Within r²SCAN+rVV10, the band of the symmetric Ga-O stretch of OH bonded to Ga and W (mixed with the bend of OH bonded to Ga and W; one mode per cell) at the reacting site after the step O-WF5* + H2O → O-WF4(OH)* + HF (earlier: WF6 binds at O-H and loses F as HF) on a-InGaZnO4 (6.9 OH/nm²) (1.2 nm² supercell) (remark: such values missed their lab check in r2SCAN+rVV10; one small patch, and a learned potential made the glass; the product may have lower forms) is found to have a harmonic normal-mode frequency of 627 cm^-1.
Within LAK on r²SCAN geometries, In2O3 (cubic, Ia-3) with 6.25% Ce occupancy of the In sublattice (1.9×10²¹ cm⁻³) (neutral dopants periodically arranged on sites of symmetry 2 with 6-fold oxygen coordination, undoped lattice constants from r2SCAN, SOC omitted) (remark: not checked against measurements; another form is close in energy, and other methods may prefer it; dopant states pin the Fermi level, so the carrier count is an estimate) is found to have a mean energy of the lowest majority-spin Ce f level in the conduction band (above the valence band edge) of 3.06 eV, a bottom of the lowest majority-spin Ce f level in the conduction band (above the valence band edge) of 3.05 eV, a top of the lowest majority-spin Ce f level in the conduction band (above the valence band edge) of 3.07 eV, a filling of the lowest majority-spin Ce f level in the conduction band of 70 % and a share on Ce of the lowest majority-spin Ce f level in the conduction band of 98 %.